Within HSE06, BaBiBrMg [R-3m, no. 166] is found to have an atomic volume of 36.4 Å³/atom.
Within r²SCAN+D3(BJ), F8MgO2PV [Cm, no. 8] is found to have an atomic volume of 13.3 Å³/atom.
Cu2LaNi3 [P6/mmm, no. 191] ((0001) in-plane biaxial strain of -2.4%) was studied in r²SCAN+SOC, where its atomic volume equals 14.0 Å³/atom.
Within r²SCAN, CsF5K2Rb2 [C2/m, no. 12] (uniaxial strain ε = -2% along [001]) is found to have an atomic volume of 21.7 Å³/atom.
Cs2SrSn2Se2S2 [C2/m] was studied in r²SCAN, where its atomic volume equals 34.2 Å³/atom.
Within MACE-MPA-0 (machine-learned potential), C3N3Ta2V4 [P3m1, no. 156] is found to have an atomic volume of 9.6 Å³/atom.
Within optB88-vdW, half-Heusler TiCoSb [F-43m] (-2% uniaxial strain along [110]) is found to have an atomic volume of 16.9 Å³/atom.
Within SevenNet-l3i5 (machine-learned potential), BaF4Sr [P4/mmm, no. 123] is found to have an atomic volume of 18.6 Å³/atom.
AlInN4Sc2 [P4mm, no. 99] was studied in MACE-MPA-0 (machine-learned potential), where its atomic volume equals 11.3 Å³/atom.
Li2SSc2Se4Zn [Cm, no. 8] was studied in PET-OMat-S+D3(BJ) (machine-learned potential), where its atomic volume equals 24.1 Å³/atom.
Within PET-OMat-S (machine-learned potential), WPd4 [R-3m] is found to have an atomic volume of 15.4 Å³/atom.
MoP4TaW2 [Amm2, no. 38] was studied in PBEsol, where its atomic volume equals 14.5 Å³/atom.